Computed values

Pt2Ni2Cu5Al (C2, monoclinic) was studied in r2SCAN+rVV10, where its electronic DOS in a window of about ±0.2 eV centered on the Fermi energy equals 0.518 states/eV per atom.

Within hybrid DFT (HSE06), the (010) surface of BaPd2SnSb (P21/m) (7.0 Å film) (remark: doubtful: it includes the strain energy of another functional's geometry) is found to have a surface energy γ of 0.77 J/m2.

Within MS-B86bl, a Re dopant on a Mo site (Re_Mo) in MoSi2 (Pnma, orthorhombic) (with 12.5% rhenium) is found to have an electronic DOS in a window of about ±0.4 eV centered on the Fermi energy of 0.120 states/eV per atom.

The (001) surface of rock-salt AgCl (Fm-3m) (10.9 Å film) was studied in DFT (r2SCAN), where its surface energy γ equals 0.22 J/m2.